Computed values

Formula  Space group  System  Functional  Remark  Formation energy [eV]
MnCo5Al4  P4/mmm  neutral Al vacancy (site 2 of 2), 40-atom cell, from the pure elements  PBEsol  -  3.63
ZnIn2Se4  P-42m  neutral selenium vacancy, relative to the pure elements, supercell of 28 atoms  SevenNet-0 (machine-learned potential)  -  1.89
ordered In0.6Ga0.4P0.8Sb0.2  P1  neutral gallium-on-indium antisite (site 1 of 3), relative to the pure elements, supercell of 40 atoms  LDA  doubtful: it includes the strain energy of another functional's geometry  -0.10
La4GaSb  C2/c  neutral gallium vacancy, relative to the pure elements, supercell of 24 atoms  PBEsol  -  2.14
Pt12PdIn3  P4/mmm  neutral palladium-on-indium antisite (site 2 of 2), relative to the pure elements, supercell of 32 atoms  mBEEF  doubtful: it includes the strain energy of another functional's geometry  1.60
Pb4Cd3S7  Cm  neutral cadmium vacancy (site 3 of 3), relative to the pure elements, supercell of 42 atoms  r2SCAN+rVV10  doubtful: it includes the strain energy of another functional's geometry  2.76
Cr2MoVO6  R3  neutral V-on-Cr antisite (site 1 of 2), 40-atom cell, from the pure elements  HSE06  doubtful: it includes the strain energy of another functional's geometry  -0.82
CdZn5O6  P31m  neutral oxygen vacancy (site 3 of 3), relative to the pure elements, supercell of 36 atoms  HSE06  doubtful: it includes the strain energy of another functional's geometry  3.60
ZrTi5C6  P-3m1  neutral titanium vacancy (site 3 of 3), relative to the pure elements, supercell of 48 atoms  optB88-vdW  doubtful: it includes the strain energy of another functional's geometry  8.99
Nb3Mo3CoAl  R3  neutral nitrogen interstitial, relative to the pure elements, supercell of 32 atoms  SevenNet-0 (machine-learned potential)  -  -0.40
NbO-type MoN  -  neutral boron interstitial, 24-atom simulation cell, Mo-rich chemical potentials  r2SCAN-L  doubtful: it includes the strain energy of another functional's geometry  0.10
Ga3PAsSb  P-4m2  neutral P interstitial, 24-atom cell, from the pure elements  PET-OMAD-S (machine-learned potential)  -  2.05
Sr2RuGaN  P4/mmm  neutral strontium vacancy, relative to the pure elements, supercell of 30 atoms  rev-vdW-DF2  doubtful: it includes the strain energy of another functional's geometry  1.35
Hg2NiTeO6  R-3  neutral Hg vacancy, 40-atom cell, from the pure elements  PBEsol  not the ground state  2.02
NaInGe2O6  C2/c  neutral O vacancy (3-fold site), 40-atom cell, from the pure elements  HSE06  -  3.41
ZrTi2Fe3  P4/mmm  neutral Ti vacancy, 54-atom cell, from the pure elements  PET-OMat-S (machine-learned potential)  -  3.95
In6AlP6Sb  R3m  neutral antimony-on-phosphorus antisite (site 6 of 6), relative to the pure elements, supercell of 42 atoms  PBEsol  doubtful: it relaxed to a cell whose proportions differ from the given one's by over 8%  0.60
TiTaRu6  P4/mmm  neutral ruthenium-on-tantalum antisite, relative to the pure elements, supercell of 32 atoms  r2SCAN  -  0.89
SrAuBi  P6_3/mmc  neutral gold vacancy, relative to the pure elements, supercell of 24 atoms  rMS-RPBEl  doubtful  0.72
Ta2VMoC2  P3m1  neutral Mo interstitial, 24-atom cell, from the pure elements  PET-OMat-S (machine-learned potential)  -  5.68
Na2SnBr4  Cmmm  neutral bromine vacancy (4-fold site), relative to the pure elements, supercell of 28 atoms  SevenNet-l3i5 (machine-learned potential)  -  1.92
Ba3ScTi2O9  P-3m1  neutral nitrogen interstitial, relative to the pure elements, supercell of 30 atoms  PBEsol  -  1.70
YScCu  I4mm  neutral yttrium-on-scandium antisite, relative to the pure elements, supercell of 27 atoms  PET-OMat-S (machine-learned potential)  -  0.07
Ca2AuGa  Fm-3m  neutral helium interstitial, relative to the pure elements, supercell of 32 atoms  N12  doubtful: it includes the strain energy of another functional's geometry  1.67